Computed values

| crystal | symmetry | case | method | remark | result |
|---|---|---|---|---|---|
| monoclinic Ti4In9Hg | No. 6 | far pair | optPBE-vdW | doubtful: it includes the strain energy of another functional's geometry | interaction energy of the pair (negative for attraction) -0.005 eV |
| tetragonal TiTaMo2 | No. 123 | Sc-for-Ta substitution, 1 in 8 | r²SCAN | - | substitution energy 1.46 eV |